* CuInO in Cmme: PBEsol formation energy -0.47 eV/atom
* Ba4SnZr5O15 in Cmmm: HSE06@PBE calculated smallest direct gap 4.267 eV